Calculated properties

| Compound | Space group | Case | Method | Remark | Calculated VBM–CBM gap [eV] | lab value |
|---|---|---|---|---|---|---|
| Rb$_{2}$NaBaF$_{6}$ | Fm$\bar{3}$m | - | HSE06 | - | 0.00 | - |
| W$_{3}$Se$_{4}$Te$_{2}$ | P$\bar{3}$m1 | - | HSE06 | - | 0.00 | - |
| Au$_3$Rb$_2$KCs$_3$Cl$_3$ | Cm, no. 8 | - | HSE06 | - | 3.35 | - |
| Na$_{2}$ScSbS$_{4}$ | P2/m | at the lattice parameters of Na$_{2}$ScSbSe$_{4}$ | revTPSS | - | 1.55 | - |
| CaLi$_{2}$As$_{2}$ | P$\bar{3}$m1 | at the lattice parameters of CaCu$_{2}$As$_{2}$ | HSE06 | - | 0.00 | - |
| PtAg$_{3}$ | Pm$\bar{3}$m | under uniaxial strain of +3% in the [111] direction | HSE06 | - | 0.00 | - |
| ordered Hf$_{0.5}$Zr$_{0.5}$O$_{2}$ | I$\bar{4}$m2 | +0.75% (001) biaxial strain | GGA-PBEsol | - | 3.94 | - |
| PtSe2Br6 | P-1 | - | rVV10 | - | 1.08 | - |
| In2Al2SSe3 | Cm | - | rMS-RPBEl | - | 1.76 | - |
| Pb$_{6}$HgTe$_{7}$ | I4/mmm | - | HISS+SOC | - | 0.19 | - |
| MgBi$_{2}$HfO$_{6}$ | R3 | strained +1.5% in shear between [11$\bar{2}$0] and [0001] | DD-RSH-CAM | doubtful: the k-points may have missed a band edge, or a crossing of bands | 5.21 | - |
| B2 CoFe | Pm$\bar{3}$m | - | rev-vdW-DF2 | - | 0.00 | CoFe (phase not stated): band gap 0 eV (metallic, no gap) |
| Cu$_{2}$ZnSnS$_{2}$Te$_{2}$ | Fmm2 | P = 8 GPa | LDA | - | 0.00 | - |
| AgCuIn$_{2}$Te$_{4}$ | I$\bar{4}$ | P = 1 GPa | r²SCAN+SOC | - | 0.30 | - |
| ZB gallium monoarsenide | - | +1% (110) biaxial strain | ωB97X | - | 5.24 | unstrained GaAs (cubic, F-43m): band gap 1.4 eV (298 K) |
| MoRhPt | I4mm | - | GGA-PBEsol | - | 0.00 | - |